AM05 gives GaNiPd (space group P4/nmm) a density of states within about 0.4 eV of the Fermi level of 0.681 states/eV per atom.
r²SCAN+rVV10 predicts that a substitutional Fe impurity at the Co site in wurtz-kesterite SnCoLi2S4 (1 out of 4) (remark: doubtful: it includes the strain energy of another functional's geometry) has a substitution energy of -0.07 eV.
PET-OMat-S (machine-learned potential) gives a neutral Rh-on-Si antisite in Rh2MgSi (space group P4/mmm) (32-atom cell, μ_i = μ_i(pure element)) a defect formation energy of 2.51 eV.
r2SCAN meta-GGA gives Cr5V3C4O4 (space group Cm) (remark: doubtful: the reference from which the result counts may be unsound) an energy of mixing from V2CO and Cr2CO in the P63/mmc structure of -55.01 meV/atom.
BLYP gives an IrSc2Mg(1 1 0) slab (space group Fm-3m) (slab thickness = 9.4 Å) a work function of 3.00 eV.
r²SCAN+D3(BJ)-ATM gives a neutral Al-on-Ti antisite in Al2TiCl8 (space group C2/c) (44-atom simulation cell) a net spin moment of the cell of 7 μB and a largest spin moment on one atom of 1.640 μB.
WC gives a CuRu4Zr5(1 1 0) slab (space group P4/mmm) (slab thickness = 9.1 Å) a density of states within about 0.2 eV of the Fermi level of 0.827 states/eV per atom.
r2SCAN meta-GGA predicts that a Zn6Ti2Sc(10-10) slab (space group P6/mmm) (slab thickness = 6.4 Å) has a density of states within about 0.2 eV of the Fermi level of 1.115 states/eV per atom.